Simulation summary

Task: estimate the r2SCAN+rVV10 result for monoclinic Tl<sub>2</sub>In<sub>10</sub>Sn<sub>3</sub>Te<sub>19</sub> [C2, #5].
Answer: V/N 35.6 Å³ per atom

Task: estimate the Boltzmann equation in r2SCAN, with Ta's mass set to 26 result for trigonal Mg<sub>2</sub>Al<sub>2</sub>Ta<sub>2</sub>O<sub>9</sub> [P-3c1, #165] (temperature: 300, mass of: Ta, mass: 26.0).
Answer: coherence fraction κ<sub>C</sub>/(κ<sub>P</sub> + κ<sub>C</sub>) at 300 K from r2SCAN BTE calculations with one element's mass modified 9.57 %, four-phonon scattering fraction for heat-carrying modes at 300 K from the Boltzmann transport equation with r2SCAN and an altered atomic mass for one element 3.7 %, mean free path Λ<sub>50</sub> at which the normalized cumulative κ<sub>lat</sub> reaches 0.5 (r²SCAN BTE, one element's mass modified, T = 300 K) 27.2 nm, lattice thermal conductivity along the a axis at 300 K from the Boltzmann transport equation in r2SCAN with the atomic mass of one element changed 9.71 W/(m·K), b-axis lattice thermal conductivity at 300 K (BTE, r2SCAN) with the atomic mass of one element changed 9.71 W/(m·K) and lattice thermal conductivity along the c axis at 300 K (BTE, r2SCAN, one element's mass modified) 12.98 W/(m·K)

Q: What does r2SCAN give for hexagonal Ca<sub>3</sub>Mg<sub>6</sub>Ge<sub>2</sub>Si<sub>3</sub> [P6<sub>3</sub>/m, #176]?
A: The V/N is 21.8 Å³ per atom.

Q: What does r2SCAN+rVV10 give for NiGeS [Pmn21] (remark: without scattering by electrons; metallic, and in good metals electrons carry most of the heat; the lattice part leaves out scattering by electrons, so may be too high)?
A: The lattice contribution to the thermal conductivity along a at 300 K (Boltzmann transport, r2SCAN functional) is 22.20 W/(m·K), the BTE-calculated b-direction phonon thermal conductivity κ<sub>ph</sub> at 300 K in r2SCAN is 21.43 W/(m·K), the κ<sub>L</sub> along c at 300 K (r2SCAN-BTE) is 23.94 W/(m·K), the isotopically pure average lattice thermal conductivity at 300 K (r2SCAN, BTE) is 24.37 W/(m·K) and the phonon thermal conductivity κ<sub>ph</sub> in the direction where it is highest, from the Boltzmann equation with r2SCAN at 300 K is 23.94 W/(m·K).

Q: What does r2SCAN give for rocksalt indium(III) arsenide [Fm-3m, #225]?
A: The bulk modulus is 72 GPa.
As measured, it has a bulk modulus of 40.6 GPa (rock-salt, high-pressure phase, extrapolated to zero pressure, EDXD).

Task: estimate the r2SCAN+rVV10 result for tetragonal BaBe<sub>8</sub>As<sub>2</sub>P<sub>4</sub> [I-4m2, #119].
Answer: density 3.54 g/cc, energy above the convex hull of competing phases 31 meV atom⁻¹ and cohesive energy (E<sub>coh</sub>) 4.03 eV atom⁻¹

Q: What does r2SCAN+U give for tetragonal BaCu<sub>2</sub>O<sub>2</sub> [I4<sub>1</sub>/amd, #141] (temperature: 300)?
A: The phonon thermal conductivity in the c direction at 300 K from the BTE with r2SCAN+U force constants is 2.49 W/(m·K).

Q: What does r2SCAN give for hexagonal La<sub>3</sub>PdGa<sub>3</sub>Si<sub>2</sub> [P-62m, #189]?
A: The magnetic moment is 0.00 Bohr magnetons per atom.

Task: estimate the r2SCAN, from the optical spectrum result for rhombohedral CaSc<sub>3</sub>O<sub>2</sub>N<sub>2</sub> [R-3m, #166].
Answer: intraband plasma frequency 3.62 eV

Task: estimate the r2SCAN result for orthorhombic copper indium sulfide [Pmc2<sub>1</sub>, #26].
Answer: magnetic moment 0.00 Bohr magnetons per atom

Task: estimate the r2SCAN result for the (10-11) surface of rhombohedral TiW<sub>3</sub> [R-3m, #166].
Answer: vacuum work function 3.84 eV

Task: estimate the r2SCAN result for rhombohedral Ba<sub>6</sub>Sn<sub>2</sub>NBr [R-3, #148].
Answer: elastic shear modulus 9 GPa and Young modulus 23 GPa